{"formula": "ferroelectric o-phase (Pca21) Hf0.5Zr0.5O2 (111) layer between two grounded Ru (0001) contacts", "case": "8 cation planes thick, ordered alloy, hcp Ru strained to fit the film, abrupt single-domain model, polarization counted from cubic fluorite, planes counted from the interface that the polarization points away from", "xc": "r2SCAN+rVV10", "remark": "not checked against measurements", "N(E_F) in cation plane 1 [per eV per cation]": 0.092, "N(E_F) in cation plane 2 [per eV per cation]": 0.0054, "N(E_F) in cation plane 3 [per eV per cation]": 0.00025, "N(E_F) in cation plane 4 [per eV per cation]": 1.7e-05, "N(E_F) in cation plane 5 [per eV per cation]": 1.5e-05, "N(E_F) in cation plane 6 [per eV per cation]": 0.00034}
{"formula": "t-PbTiO3(001) (space group P4mm) between Co-terminated CoAl(001) electrodes in short circuit", "case": "t_FE = 17 cation layers, TiO2-terminated, CoAl (CsCl type) strained to the FE lattice, sharp interfaces, single domain, layer index starting at the interface at the tail of P", "xc": "r2SCAN+rVV10", "remark": "not checked against measurements", "N(E_F) in cation plane 1 [per eV per cation]": 0.12, "N(E_F) in cation plane 2 [per eV per cation]": 0.016, "N(E_F) in cation plane 3 [per eV per cation]": 0.0061, "N(E_F) in cation plane 4 [per eV per cation]": 0.00045, "N(E_F) in cation plane 5 [per eV per cation]": 0.00018, "N(E_F) in cation plane 6 [per eV per cation]": 1.3e-05}
{"formula": "ferroelectric o-phase (Pca21) Hf0.5Zr0.5O2 (001) layer between two grounded Mo (110) contacts", "case": "8 cation planes thick, ordered alloy, bcc Mo strained to fit the film, abrupt single-domain model, polarization counted from cubic fluorite, polarized from bottom to top, with one O moved from the film's outermost layer into the electrode at the bottom interface, one per 79 Å², neutral cell, planes counted from the interface that the polarization points away from", "xc": "r2SCAN+rVV10", "remark": "not checked against measurements; the moved atom left the layer that it was put in", "N(E_F) in cation plane 1 [per eV per cation]": 0.095, "N(E_F) in cation plane 2 [per eV per cation]": 0.0062, "N(E_F) in cation plane 3 [per eV per cation]": 0.00038, "N(E_F) in cation plane 4 [per eV per cation]": 3e-05, "N(E_F) in cation plane 5 [per eV per cation]": 5e-05, "N(E_F) in cation plane 6 [per eV per cation]": 0.00066}
{"formula": "tetragonal P4mm PbTiO3(001) ferroelectric capacitor with Pt(001) electrodes under short-circuit boundary conditions", "case": "17 cation planes thick, ending in PbO, fcc Pt strained to fit the film, abrupt single-domain model, with Ca in place of all the outermost cations at its top interface, polarized toward the top interface, planes counted from the interface that the polarization points away from", "xc": "r2SCAN+rVV10", "remark": "not checked against measurements", "N(E_F) in cation plane 1 [per eV per cation]": 0.12, "N(E_F) in cation plane 2 [per eV per cation]": 0.041, "N(E_F) in cation plane 3 [per eV per cation]": 0.0053, "N(E_F) in cation plane 4 [per eV per cation]": 0.0027, "N(E_F) in cation plane 5 [per eV per cation]": 0.00018, "N(E_F) in cation plane 6 [per eV per cation]": 0.00017}